Calculated properties

When the Zn₂In₂O₅(112̄0) surface (space group R3m, rhombohedral) (Zn₂In₂O₅ termination above Zn₂In₂O₅) is calculated with DFT (r2SCAN), the outward relaxation of surface Zn atoms relative to the slab center is -0.35 Å. When the (10-11) surface of YGa2 (space group P6/mmm) (ending in Ga over Y) is calculated with DFT (r2SCAN), the outward relaxation of surface Ga atoms relative to the slab center is -0.08 Å. We ran r²SCAN+rVV10 on the CsHg₅Cl₁₁(111̄) surface (space group C2/m, monoclinic) (half a layer of CsCl₂ termination above Cl) and found that its outward relaxation of surface Cl atoms relative to the slab center is -0.02 Å and its outward relaxation of surface Cs atoms relative to the slab center is 0.02 Å. We ran r²SCAN+U on the SrFeF₅(001) surface (space group P2₁/c, monoclinic) (F termination above F and F) and found that its outward relaxation of surface F atoms relative to the slab center is -0.14 Å. We ran DFT (r2SCAN) on the Ca₄Al₂Si₂O₁₁(100) surface (space group C2, monoclinic) (Ca termination above half a layer of O and O) and found that its outward relaxation of surface Ca atoms relative to the slab center is 0.16 Å. When the C₁₁H₁₈CdO₁₀(100) surface (space group P1̄, triclinic) (O termination above H (out of CH₂O), O, CH (out of CH₂O), HO (out of CH₂O), CHO (out of CH₂O) and H) is calculated with r²SCAN+rVV10, the outward relaxation of surface O atoms relative to the slab center is -0.73 Å. When the DyNi₂B₂(310) surface (space group C2/c, monoclinic) (NiB₂ termination above Dy) is calculated with DFT (r2SCAN), the outward relaxation of surface B atoms relative to the slab center is -0.13 Å and the outward relaxation of surface Ni atoms relative to the slab center is -0.16 Å. We ran r²SCAN+rVV10 on the Er₆CoBr₁₀(001) surface (space group P1̄, triclinic) (Br termination above Br and Br) and found that its outward relaxation of surface Br atoms relative to the slab center is -0.04 Å.